First-principles data

LiLa4AlO8 (Cmmm) | r²SCAN shifted to the HSE06 gap | refractive index n_a at 589 nm: 2.07 | index of refraction for b-polarized light (589 nm): 2.15 | c-axis refractive index at 589 nm: 2.07